DFT results

Calculations on calcium nickel germanide (CaNiGe2) [Immm] with r2SCAN yield a ρ × λ (worst axis) of 51.1 ×10⁻¹⁶ Ω m².

Calculations on FeCoIr [I4mm] with r2SCAN yield a ρ × λ (worst axis) of 12.7 ×10⁻¹⁶ Ω m² and a current spin polarization of 49 %.

With r2SCAN, we obtain for intermetallic YFe2Co [R-3m] a ρ × λ (worst axis) of 24.2 ×10⁻¹⁶ Ω m² and a current spin polarization of 42 %.

Calculations on intermetallic Sc11Pt4Al9 [Cmmm] with r2SCAN yield a ρ × λ (worst axis) of 53.2 ×10⁻¹⁶ Ω m².